Simulation summary

Task: estimate the r2SCAN result for B on Ga's site next to interstitial N in wurtzite GaN (P63mc) (charge -1).
Answer: Bader charge of N (one atom 0.7 Å from the defect's centre) -1.35 e, Bader charge of N (one atom 1.8 Å from the defect's centre) -1.72 e, Bader charge of N (one atom 2.0 Å from the defect's centre) -1.15 e, Bader charge of N (mean over 2 atoms 2.1 Å from the defect's centre) -1.70 e, Bader charge of Ga (one atom 2.3 Å from the defect's centre) 1.65 e and Bader charge of Ga (mean over 2 atoms 2.9 Å from the defect's centre) 1.65 e